{"compound": "Ti3Nb2N5", "space_group": "R-3m", "system": "at 3 gigapascals", "method": "LDA", "lattice parameter along the a axis [Å]": 2.982, "c-axis lattice parameter [Å]": 37.09, "crystal density [g/cc]": 6.967, "average nearest-neighbour interatomic distance [Å]": 2.102, "min. N–1NN distance [Å]": 2.080, "maximum first-shell bond length around nitrogen [Å]": 2.172}
{"compound": "GeZrO3", "space_group": "I4/m", "system": "at 1.5 gigapascals", "method": "r2SCAN+rVV10", "me* [m_e]": 0.45}
{"compound": "alpha-tin(II) oxide", "space_group": "P4/nmm", "method": "r2SCAN+rVV10", "remark": "doubtful: it includes the strain energy of another functional's geometry", "energy difference ΔE with respect to the Cmc21 phase [meV per atom]": -154.4}
{"compound": "rock-salt ZrC", "space_group": "Fm-3m", "method": "LDA", "electronic density of states near the Fermi level (within about 0.2 eV) [states/eV per atom]": 0.152, "mean Fermi speed [10⁵ m/s]": 5.581}
{"compound": "Hf3NbO8", "space_group": "P2/m", "method": "r²SCAN", "volume [A^3/atom]": 12.4}
{"compound": "LiSr2InSb2", "space_group": "Pmn21", "system": "+0.75% shear strain between [010] and [001]", "method": "PBE", "average nearest-neighbour interatomic distance [Å]": 3.073, "min. Li–1NN distance [Å]": 2.830, "maximum first-shell bond length around lithium [Å]": 2.882}
{"compound": "Nb2MoReS8", "space_group": "Pmm2", "system": "+0.8% [100] uniaxial strain", "method": "PBE+D3(BJ)", "maximum first-shell bond length around niobium [Å]": 2.455, "average transverse strain [%]": -0.135}
{"compound": "Sn3GeSSe7", "system": "isolated sheet", "method": "PBE", "hole effective mass (harmonic mean over directions) [m_e]": 0.362}
{"compound": "Mg2Cd3Te5", "space_group": "R3m", "system": "+1% [0001] uniaxial strain", "method": "PBEsol", "me* [m_e]": 0.10}
{"compound": "anti-K2NiF4-type Sr4Sb2O", "system": "+4.5% [100]/[001] shear strain", "method": "HSE06@PBE", "calculated smallest direct gap [eV]": 1.752}
{"compound": "H2HgSiO4", "space_group": "Pmc21", "method": "r²SCAN", "me* [m_e]": 0.33}
{"compound": "Y3Si6N11", "space_group": "P4bm", "system": "at 3 gigapascals", "method": "PBE", "dilatation ΔV/V [%]": -2.057}
{"compound": "lead(IV) fluoride (PbF4)", "space_group": "I4/mmm", "system": "at 4 gigapascals", "method": "vdW-DF-cx", "calculated band gap Eg [eV]": 1.32}
{"compound": "Sc3InN4", "space_group": "Pm-3m", "system": "-1.6% (001) biaxial strain", "method": "WC", "volume [A^3/atom]": 11.4}
{"compound": "MgZnGe2O6", "space_group": "R3", "method": "PBE+D3(BJ)", "volume [A^3/atom]": 10.2}
{"compound": "LiAuS2", "space_group": "P1", "method": "PBE", "formation energy per atom [eV/atom]": -0.41}
{"compound": "TiSn3Se8", "space_group": "P-3m1", "method": "MACE-MPA-0+D3(BJ) (machine-learned potential)", "bulk modulus K [GPa]": 24}
{"compound": "BaInP", "space_group": "I41md", "system": "at 1.5 gigapascals", "method": "optB86b-vdW", "volume [A^3/atom]": 28.9}
{"compound": "Co3PdSi4", "space_group": "R3", "method": "r²SCAN", "electronic density of states near the Fermi level (within about 0.2 eV) [states/eV per atom]": 0.420}
{"compound": "Al3P2As", "space_group": "Imm2", "method": "PBEsol", "lattice parameter along the a axis [Å]": 3.915, "length of lattice vector b [Å]": 11.74, "c-axis lattice parameter [Å]": 5.537, "crystal density [g/cc]": 2.842, "average nearest-neighbour interatomic distance [Å]": 2.381}
{"compound": "AgAl", "space_group": "R-3m", "method": "PBEsol", "electronic density of states near the Fermi level (within about 0.2 eV) [states/eV per atom]": 0.327}
{"compound": "AlB2-type hafnium diboride", "method": "PBE", "electronic density of states near the Fermi level (within about 0.2 eV) [states/eV per atom]": 0.100, "GH [GPa]": 242.9, "aggregate Young's modulus Y (VRH) [GPa]": 550.2, "C11 [GPa]": 596.2, "C12 [GPa]": 66.87, "C13 [GPa]": 119.8, "lab value": "shear modulus = 228 GPa, Young's modulus = 480 GPa (hexagonal)"}
{"compound": "Al2NP", "space_group": "P-6m2", "method": "rVV10", "calculated smallest direct gap [eV]": 0.970}
{"compound": "L12 Au3Cu", "system": "+2% [001] uniaxial strain, lateral dimensions fixed", "method": "r²SCAN", "average nearest-neighbour interatomic distance [Å]": 2.838, "min. Cu–1NN distance [Å]": 2.838, "maximum first-shell bond length around copper [Å]": 2.866}